Calculated properties

rev-vdW-DF2 run on SiH3N(CH3)2 adsorbed on the Si-terminated NbSi2(10-12) surface precovered with 13.7 Si atoms/nm², 1.53 nm² surface supercell (remark: this method missed its lab check on clean surfaces; the surface itself rearranges; the layer has a lower arrangement that the search missed) finished: adsorption energy (negative if bound) = -0.95 eV
ωB97M-V//ωB97X-D3(BJ) run on NbClF4 + HCl → NbCl2F3 + HF (gas-phase protonolysis) (remark: this method missed its lab check on transition metals' reaction enthalpies) finished: reaction enthalpy at 298 K = 32.3 kJ/mol, Gibbs energy of reaction at 100 °C and 1 bar = 33.3 kJ/mol, Gibbs energy of reaction at 200 °C and 1 bar = 33.6 kJ/mol, Gibbs energy of reaction at 300 °C and 1 bar = 33.9 kJ/mol, Gibbs energy of reaction at 400 °C and 1 bar = 34.2 kJ/mol
PBEsol on HSE06 geometries run on 4H-SiC (P63mc), As on Si's site next to Ti on Si's site, 4H polytype, charge 0, spin 1/2, on the hexagonal site of Si and the quasi-cubic site of Si, about Cs symmetry finished: net spin on all the As atoms = 0.03 electrons, net spin on all the C atoms = 0.17 electrons, net spin on all the Si atoms = 0.19 electrons, net spin on all the Ti atoms = 0.61 electrons
rev-vdW-DF2 run on Ir(Me-amd)(CO)2 adsorbed on Ir(111) precovered with 7.4 O per nm², 1.61 nm² cell, Me-amd: N,N'-dimethylacetamidinate finished: shortest bond from adsorbate Ir to surface Ir = 2.78 Å, shortest bond from adsorbate N to surface Ir = 2.12 Å, shortest bond from adsorbate C to surface Ir = 2.17 Å, Ir-N bond length within the adsorbate = 2.09 Å, longest C-N bond length within the adsorbate = 1.50 Å, C-C bond length within the adsorbate = 1.51 Å
B3LYP-D4/C-PCM run on intermediate for Sn-O bond breaking in aqueous HF etching of SnO (cluster model Sn(OH)-OSnOH), 3 further explicit waters, etchant at 1 mol/L, a path on which the metal first binds the new group; at this point: with the bond whole and a new group other than water on the metal finished: Sn-O distance (bond to the leaving group) = 2.204 Å, Sn-F distance (new bond) = 2.091 Å, angle between the new bond and the bond to the leaving group = 86 degrees
r2SCAN ΔSCF on r2SCAN+rVV10 geometries run on hydroxylated monoclinic HfO2(-111) surface (2.3 terminal OH/nm², 2.3 bridging OH/nm²), C atom (bonded to 2 H, N and C; one of 8 alike) of intact adsorbed Hf(NEt2)4, adsorption density 0.57 nm⁻² (remark: its lab check passed, but had no case like this; at best metastable, as a reacted form is lower) finished: core-level C 1s binding energy (from the vacuum level of the adsorbate-free surface, calibrated to one measured line) = 290.21 eV
DFT-r2SCAN run on In-Ga-O in the amorphous phase (In:Ga at. ratio 1:2), 13 O atoms (those within 4 Å of the defect) at an O vacancy (charge 0; the missing O was bonded to 2 Ga; nearest metals Ga at 1.6 Å, Ga at 1.7 Å, Ga at 2.6 Å, In at 3.3 Å and In at 3.5 Å) (remark: not checked against measurements; a learned potential made the glass) finished: mean initial-state O 1s binding-energy shift (relative to the same atoms without the defect) = -0.02 eV
PBEsol on HSE06 geometries run on tetragonal SrTiO3, platinum dopant on a titanium site (PtTi), charge -1, spin 1/2, about C1 symmetry, nucleus: Ti with 6 O at 1.81 to 2.06 Å, 3.94 Å from the atom with the most spin (remark: some of the distortion may be the host's own) finished: net spin on the atom (in its Voronoi cell) = 0.063 electrons
HSE06 on r2SCAN geometries run on a-InGaZnO (In:Ga:Zn = 3:1:1), O atom (neighbours Zn at 1.86 Å (which has 3 O), Zn at 1.93 Å (4 O), Zn at 1.94 Å (4 O); 3.38 Å from the defect) at an O vacancy with one H 3.9 Å away (charge -1; as H on metal; the missing O was bonded to 2 In and 1 Zn; the metals nearest to the vacant site are Ga at 1.1 Å, Zn at 1.8 Å, Zn at 2.0 Å, In at 3.3 Å and Zn at 3.4 Å) (remark: such values missed their lab check; a learned potential made the glass; it may ionize in a larger cell; metals trap two of the electrons, and in HSE06 such forms are almost never as stable as charge +1) finished: quadrupole coupling C_Q of ¹⁷O = 3.90 MHz, field-gradient asymmetry η = 0.31
rev-vdW-DF2 run on HCO on CH2CHCH2/Mo(321) at a precoverage of 2.7 CH2CHCH2/nm², 1.11 nm² surface supercell (remark: this method missed its lab check on clean surfaces) finished: formation energy (against CH4(g), H2O(g) and H2(g)) = 0.38 eV, change in adsorption energy from the clean surface (positive if weaker) = 0.20 eV
DFT-PBEsol run on a single Ta adatom on Rh(111) under 1.5% of biaxial compression finished: distance to the nearest Rh atom (at the easiest hop's saddle) = 2.27 Å, height above the clean surface's outermost atom (at the easiest hop's saddle) = 1.77 Å, Bader charge (at the easiest hop's saddle) = 1.03 e, magnitude of its Hirshfeld spin moment (at the easiest hop's saddle) = 0.00 μB
HISS run on wurtzite BeO (P6_3mc), hydrogen in an interstitial position (H_{i}), spin state with total moment 0 μB for defect charge +1 and 1 μB for defect charge 0, metastable form of the defect at charge +1 (remark: one charge is never the lowest (negative U); such values missed their lab check) finished: vertical photoionization energy (electron release from charge 0) = 8.70 eV, vertical emission energy if radiative (hole capture at charge 0) = 2.14 eV, vertical photoionization energy (hole release from charge +1) = 10.82 eV
DFT-HSE06 run on A-La2O3, germanium-fluorine pair (GeLa–FO), charge +1, spin 1/2, on the O site with 6 La at a mean 2.73 Å, about Cs symmetry, nucleus: F with 5 La at 2.54 to 2.91 Å, part of the defect, 3.3 Å from the atom with the most spin (remark: this charge is never the stable one; in a test radical the isotropic part was over 25% off the all-electron value) finished: isotropic ¹⁹F hyperfine coupling a = 36.1 MHz, axial ¹⁹F hyperfine coupling b (A∥ = a + 2b) = 6.49 MHz
r2SCAN+rVV10 run on lone Na ad-atom on Ag(111) (remark: this method missed its lab check on metal adatoms) finished: adsorption energy from the free atom (negative if bound) = -1.958 eV
PBE0-D4//rev-vdW-DF2 run on solid Zr(C11H19O2)4 (C11H19O2 has SMILES CC(C)C(=O)C=C([O-])CC(C)(C)C), C2/c molecular solid, 2 f.u. in each primitive cell, hypothetical packing borrowed from the analogous hafnium compound (remark: the same calculation in rev-vdW-DF2 missed its lab check on differences between like compounds; melting and decomposition are ignored; this method overstates metal-organics' vapor pressures, on average over tenfold; a very soft mode may overstate the entropy and pressure) finished: log10 of the vapor pressure in Pa (25 °C) = -5.7, log10 of the vapor pressure in Pa (200 °C) = 4.5, log10 of the vapor pressure in Pa (250 °C) = 6.2, log10 of the vapor pressure in Pa (300 °C) = 7.5, sublimation temperature at a vapor pressure of 1 Torr = 416 K
rev-vdW-DF2 run on AlH2(Me-amd) adsorbed on Al-terminated NiAl(100), Me-amd: N,N'-dimethylacetamidinate finished: zero-point energy change on adsorption = 0.04 eV, work function change on adsorption (one adsorbate per 1.0 nm²) = -0.37 eV, highest harmonic wavenumber of the adsorbate = 2998 cm-1
DFT-r2SCAN run on underdense amorphous InGaZnO4 of density 4.75 g/cm³, H that isn't a hydroxyl's at an O vacancy holding one H (charge 0; with one electron trapped on metals) (remark: not checked against measurements; a learned potential made the glass; such forms are almost never the stable ones; some sites may ionize in a larger cell; some sites have a separate and much higher structure than the next lower charge's) finished: isotropic ¹H hyperfine coupling (mean over 25 sites) = 39 MHz, isotropic ¹H hyperfine coupling (lowest of 25 sites) = 3.0 MHz, isotropic ¹H hyperfine coupling (highest of 25 sites) = 189 MHz, scatter (1σ) of the isotropic ¹H hyperfine coupling (over 25 sites) = 50 MHz, isotropic ¹H hyperfine coupling (mean over the 5 sites where it's bonded to 2 In) = 68 MHz
rev-vdW-DF2//r2SCAN+rVV10 run on HfO2(-111) (monoclinic, fluorinated surface, 18.3 F/nm²), reaction Hf* + 4 F* + 4 Hhfac(g) → Hf vacancy + Hf(hfac)4(g) + 4 HF(g) at a top Hf atom (originally bonded to 6 F; already out on the surface, 6.3 Å from its lattice site), after surface restructuring, in a cell of 1.31 nm² (remark: r2SCAN+rVV10 missed its lab check on which materials etch; the surface has many rebuilt forms, and lower ones may exist; the surface is metastable, as it has a lower form) finished: overall reaction energy per atom removed = 1.72 eV
r2SCAN with semicore states run on amorphous Ga-Zn oxide (Ga:Zn = 1:5), O atom (bonded to 4 Zn at 1.96 to 2.03 Å) (the lower in coupling of 2 such), defect-free, quenched sample 3 (remark: such values missed their lab check; a learned potential made the glass) finished: quadrupole coupling C_Q of ¹⁷O = -1.16 MHz
TASK on r2SCAN+rVV10 geometries run on Sb-doped 2H-WSe2 (P63/mmc) with 2.08% of Se sites substituted (6.7×10²⁰ cm⁻³), periodically doped bulk layered solid, neutral dopants, cell held at the pristine r2SCAN+rVV10 size and shape, no spin-orbit interaction (remark: not checked against measurements) finished: number of free holes per dopant = 1
binary-encounter-Bethe (BEB) theory on Hartree-Fock orbitals with an ωB97M-V threshold run on gaseous BMe2(dmp), name: (3-dimethylaminopropyl)dimethylborane (remark: this method missed its lab check) finished: peak total electron-impact ionization cross section = 23.2 Å²
DFT-r2SCAN run on a-InGaZnO (In:Ga:Zn = 4:1:1), O atom (bonded to 1 In, 1 Ga and 1 Zn; 3.79 Å from the defect) at interstitial H (charge -1; as a hydroxyl; nearest metals Ga at 2.4 Å, In at 2.7 Å, In at 2.7 Å, In at 2.9 Å and In at 3.1 Å) (remark: not checked against measurements; a learned potential made the glass; metals trap two of the electrons, and in HSE06 such forms are almost never as stable as charge +1; includes a lasting rearrangement of the glass; without the cell's charged background, about 0.2 eV higher per unit of positive charge; with the core hole its sign may differ) finished: initial-state O 1s binding-energy shift (relative to its element's mean in the defect-free film) = 0.48 eV, initial-state O 1s binding-energy shift (relative to the same atom without the defect) = 0.31 eV
DFT-HSE06 run on ordered Sc0.125Al0.875N (Cm), platinum dopant on a scandium site (PtSc), chemically ordered alloy finished: distance from the Pt atom to its nearest neighbour, N (charge 0) = 2.07 Å, displacement of the Pt atom from the lattice site (charge 0) = 0.10 Å, distance from the Pt atom to its nearest neighbour, N (charge -1) = 2.07 Å, displacement of the Pt atom from the lattice site (charge -1) = 0.38 Å, distance from the Pt atom to its nearest neighbour, N (charge -2) = 2.06 Å, displacement of the Pt atom from the lattice site (charge -2) = 0.52 Å
optB88-vdW//rev-vdW-DF2 run on adsorbed Ru atom on O-covered Ru(10-15) (O coverage 11.8 nm⁻²), 1.35 nm² surface supercell (remark: the same calculation in rev-vdW-DF2 missed its lab check on clean surfaces; the layer rearranges into a higher form than its reference, and a lower one may exist; the search may have missed a lower arrangement of the layer) finished: formation energy (against Ru(s)) = -0.06 eV, change in adsorption energy from the clean surface (positive if weaker) = -0.45 eV